PET-OMat-S (machine-learned potential) gives the (110) surface plane of gold copper germanide Au$_5$Cu$_4$Ge (P4/mmm, tetragonal) (t$_{film}$ = 4.4 Å) a surface energy of 0.85 J/m2. LDA gives the (11$\bar{2}$0) surface plane of Mg$_2$Ag$_3$In intermetallic (P$\bar{3}$m1, trigonal) (t$_{film}$ = 9.4 Å) (remark: doubtful: it includes the strain energy of another functional's geometry) a surface energy of 0.96 J/m2. r2SCAN+D3(BJ) predicts that In$_2$Al$_2$Se$_3$Te (Pm, monoclinic) has a volume of 28.6 Å³/atom. PET-OMat-S (machine-learned potential) predicts that the (10$\bar{1}$0) surface plane of Y$_3$IrAg$_2$ intermetallic (P$\bar{3}$m1, trigonal) (t$_{film}$ = 12.8 Å) has a surface energy of 0.92 J/m2.